First-principles data

With DFT-PBEsol, we obtain for a neutral In interstitial in Sc6In2N (Fm-3m) (36-atom cell) a density of states within about 0.4 eV of the Fermi level of 0.879 states/eV per atom.
With HISS, we obtain for Ti3Ge (titanium germanide) (Pm-3n) a density of states within about 0.4 eV of the Fermi level of 1.091 states/eV per atom.
With SOGGA, we obtain for Bi substituting for In (site 4 of 5) in In5Ga2Te5Se2 (Cm) (1 in 15) a density of states within about 0.4 eV of the Fermi level of 0.418 states/eV per atom.
With HSEsol, we obtain for a neutral palladium-site vacancy (VPd) (site 3 of 3) in RhPd3Ge4 (rhodium palladium germanide) (Pm) (32-site supercell) a density of states within about 0.4 eV of the Fermi level of 0.220 states/eV per atom.
With v2-sregTM, we obtain for Al2Ti5C3 MAX phase a density of states within about 0.4 eV of the Fermi level of 0.342 states/eV per atom.
Calculations on Pd5AuAs (palladium gold arsenide) (P4/mmm) with DFT-r2SCAN yield a density of states within about 0.4 eV of the Fermi level of 0.490 states/eV per atom.
Calculations on Pd substituting for Ge in Hf2Ge (I4/mcm) (12.5% Pd) with HSEsol yield a density of states within about 0.4 eV of the Fermi level of 0.450 states/eV per atom.
Calculations on nickel replacing cobalt (NiCo) in La5CoSn intermetallic (P4/mmm) (1 of 4 replaced) with DFT-r2SCAN yield a density of states within about 0.4 eV of the Fermi level of 1.130 states/eV per atom.
With DFT-r2SCAN, we obtain for a neutral lanthanum-on-zinc antisite defect (LaZn) (14-fold site) in La4PtZn3 intermetallic (P4/mmm) (32-site supercell) a density of states within about 0.4 eV of the Fermi level of 0.853 states/eV per atom.
Calculations on a neutral sulfur-site vacancy (VS) (site 1 of 4) in Zr2NbMoS8 (zirconium niobium molybdenum sulfide) (Imm2) (24-site supercell) with DFT (LDA) yield a density of states within about 0.4 eV of the Fermi level of 0.449 states/eV per atom.
With DFT-PBEsol, we obtain for a neutral tungsten-on-niobium antisite defect (WNb) (site 4 of 6) in Nb14WRh intermetallic (Cmmm) (32-site supercell) a density of states within about 0.4 eV of the Fermi level of 1.016 states/eV per atom.
With DFT-HSE06, we obtain for a neutral zirconium-site vacancy (VZr) in Zr2TiGe2 (zirconium titanium germanide) (P4/mbm) (30-site supercell) a density of states within about 0.4 eV of the Fermi level of 0.630 states/eV per atom.
Calculations on a neutral Ta vacancy (14-fold site) in Ta8Cr (I4/mmm) (27-atom cell) with TM yield a density of states within about 0.4 eV of the Fermi level of 1.265 states/eV per atom.
Calculations on Co7Al intermetallic (Fm-3m) with SCAN+rVV10 yield a density of states within about 0.4 eV of the Fermi level of 0.658 states/eV per atom, a spin polarisation near the Fermi level of -40.32 % and a largest spin moment on one atom of 1.632 μB.
Calculations on ZnSn3Te4 (zinc tin telluride) (P4/mmm) with DFT-HSE06 yield a density of states within about 0.4 eV of the Fermi level of 0.186 states/eV per atom.
Calculations on Ni3Pd2PtMnFe (Pm) with DFT-PBEsol yield a density of states within about 0.4 eV of the Fermi level of 1.056 states/eV per atom, a spin polarisation near the Fermi level of -36.30 %, a shear modulus (Hill average) of 89.36 GPa, a Young's modulus (Hill average) of 234.0 GPa, a highest zone-centre vibration of the computed cell of 284.7 cm⁻¹ and a largest spin moment on one atom of 3.430 μB.
With HSE03+SOC, we obtain for tungsten replacing vanadium (W_V) (next to 4 Al and 8 V) in V5Al3 intermetallic (C2/m) (1 of 20 replaced) a density of states within about 0.4 eV of the Fermi level of 0.562 states/eV per atom.
With vdW-DF-C09, we obtain for nitrogen replacing sulfur (NS) (3-fold site) in Hf5S8 (hafnium sulfide) (R-3m) (1 of 16 replaced) a density of states within about 0.4 eV of the Fermi level of 0.287 states/eV per atom.
With DFT-PBEsol, we obtain for the (001) surface of AuSn intermetallic (Pnma) (5.6 Å thick film) a density of states within about 0.4 eV of the Fermi level of 0.478 states/eV per atom.
Calculations on tantalum replacing yttrium (TaY) in YPtSn intermetallic (P31m) (1 of 9 replaced) with DFT-HSE06 yield a density of states within about 0.4 eV of the Fermi level of 0.238 states/eV per atom.
Calculations on a neutral silver-site vacancy (VAg) (site 1 of 3) in Ba5Ag3 intermetallic (Fmmm) (32-site supercell) with DFT-r2SCAN yield a density of states within about 0.4 eV of the Fermi level of 1.011 states/eV per atom.
Calculations on Hg substituting for Zn in Ba3Zn2Sn2 (C2/m) (1 in 8) with r2SCAN+SOC yield a density of states within about 0.4 eV of the Fermi level of 0.549 states/eV per atom.
Calculations on Ca2PtNiN (calcium platinum nickel nitride) (P4/mmm) with AM05 yield a density of states within about 0.4 eV of the Fermi level of 0.394 states/eV per atom.
With HISS+SOC, we obtain for gallium replacing tin (GaSn) (site 2 of 2) in NbMoSn2S8 (niobium molybdenum tin sulfide) (Pmm2) (1 of 4 replaced) a density of states within about 0.4 eV of the Fermi level of 0.338 states/eV per atom.